Simulation summary

NbReS2Se2 (P-6m2) (+1% uniaxial strain along [1-100]) was studied in rev-vdW-DF2, where its cell volume per atom equals 19.9 A^3/atom.

ordered Ta0.25Nb0.75Co2 (P-4m2) (biaxially strained by -3% in the (001) plane) was studied in PBE, where its cell volume per atom equals 12.4 A^3/atom.

Within PBE, HfO4Sn (Cmmm) is found to have a cell volume per atom of 12.7 A^3/atom.

BaH6Hf (R-3m) (under 1.5 GPa) was studied in PBE, where its cell volume per atom equals 9.0 A^3/atom.

AlN2Ta (P-6) was studied in PBEsol, where its cell volume per atom equals 10.5 A^3/atom.

Within PBE+U, orthorhombic yttrium nickelate perovskite is found to have a cell volume per atom of 10.9 A^3/atom.

Within PET-OMat-S (machine-learned potential), NbO8TiV2 (Cmmm) (biaxially strained by -1% in the (001) plane) is found to have a cell volume per atom of 10.9 A^3/atom.

Within PET-OMAD-S (machine-learned potential), InN7Sc4Y2 (Cm) (-1.5% axial strain in the [100] direction) is found to have a cell volume per atom of 12.2 A^3/atom.